Computed values

Within PBE, ordered Ta0.4Nb0.6N in P-6m2 is found to have a density of states within about 0.4 eV of the Fermi energy of 0.100 states/eV per atom.

A Ge_Al center (site 1 of 3) in LuAl3O6 in R3 (1 in 12) was studied in PBEsol, where its net μ_spin per cell equals 1 μB and its max. atomic spin moment m_s equals 0.326 μB.

ordered Ta0.5Nb0.5N in Imm2 was studied in PET-OMat-S (machine-learned potential), where its formation energy equals -1.17 eV per atom.

A neutral Vac_Ag center in Ag3Cd in P63/mmc (24-atom cell) was studied in r²SCAN (remark: doubtful), where its density of states within about 0.4 eV of the Fermi energy equals 0.316 states/eV per atom.

Within PBE, a Zr_Ta center in HfTa2NbC4 in Cmmm (25% Zr) is found to have a lattice parameter a of 6.431 Å, a unit cell dimension b of 9.087 Å, a lattice parameter c of 3.210 Å, a mean dopant–neighbour distance over the 6 closest atoms of 2.312 Å and a relative change in volume per atom of 1.863 %.

Fe3Co2NiSn6 in Cmmm was studied in PBE, where its average volume per atom equals 17.8 Å³/atom.

Within PW91, a neutral Cu_i center in ordered Sc0.5Al0.5N in P3m1 (36-atom cell, from the pure elements) (remark: doubtful: it includes the strain energy of another functional's geometry) is found to have an E_f of 4.26 eV.

Within PBE, a P_Te center in a sheet of cupric telluride (12.5% P) is found to have a density of states within about 0.4 eV of the Fermi energy of 0.412 states/eV per atom.

Within r²SCAN, the (100) facet of hafnium(IV) oxide in P42/nmc (8.9 Å film) is found to have an ionization potential (IP) of 5.29 eV.

Within WC, the (10-10) facet of AgAl in R-3m (6.7 Å film) (remark: doubtful: it includes the strain energy of another functional's geometry) is found to have an E_surf of 0.94 J/m^2.

Rb2PtI6 in Fm-3m was studied in PBEsol, where its Hill-averaged shear modulus G_H equals 5.71 GPa, its E_VRH equals 14.91 GPa, its elastic stiffness constant C11 equals 17.54 GPa, its elastic stiffness constant C12 equals 10.36 GPa, its elastic stiffness constant C44 equals 7.79 GPa and its Voigt-Reuss-Hill Poisson ratio ν_VRH equals 0.305.

Within PET-MAD-S 1.6+D3(BJ) (machine-learned potential), CaMgRb2F6 in Fm-3m is found to have an average volume per atom of 15.1 Å³/atom.